First-principles data

When a S atom occupying an O lattice site in AuO [P21/c, No. 14] (sublattice concentration 1/16) is calculated with TASK, the calculated largest Eg near the Fermi energy is 0.392 eV and the calculated electronic gap between occupied and empty levels is 0.392 eV.
We ran HSE06 hybrid DFT on CsAcS2(11-20) [R-3m, No. 166] (8.9 Å thick) and found that its surface energy is 0.6 J/m2.